Within r²SCAN-L, trigonal PtS6SnTi (space group P3m1, #156) is found to have a CBM effective mass of 1.02 m_e. MgCdSSe (space group P63mc) was studied in DFT-LDA, where its CBM effective mass equals 0.13 m_e. Within MGGAC, orthorhombic AgLiS (space group Cmme, #67) is found to have a CBM effective mass of 0.47 m_e. rhombohedral ordered RhBiSe0.75S0.25 (space group R3, #146) was studied in AM05 (remark: doubtful: the gap is so narrow that the bands may be inverted), where its CBM effective mass equals 0.35 m_e. Within BEEF-vdW, orthorhombic AlGa2P2Sb (space group Imm2, #44) is found to have a CBM effective mass of 0.09 m_e. Within r²SCAN, Cs2CaBr2I2 (space group I4/mmm) is found to have a CBM effective mass of 0.74 m_e. Within HSE, TaNb2N5 (space group Cmc21) is found to have a CBM effective mass of 0.45 m_e. ScVO4 (space group P2/c) was studied in rev-vdW-DF2+U, where its CBM effective mass equals 2.39 m_e.